Within GGA-PBEsol, orthorhombic Cr2Co2AlGa in #38 (periodic 1/1 multilayer) is found to have an average distance d_avg from Ga to the 12 nearest atoms of 2.575 angstrom.
orthorhombic Zr4In2AlGa in #65 (periodic 2/2 multilayer) was studied in r²SCAN, where its average distance d_avg from Ga to the 12 nearest atoms equals 3.074 angstrom.
orthorhombic Mg4La6GaSn in #65 (periodic 1/1 multilayer) was studied in GGA-PBEsol, where its average distance d_avg from Ga to the 12 nearest atoms equals 3.479 angstrom.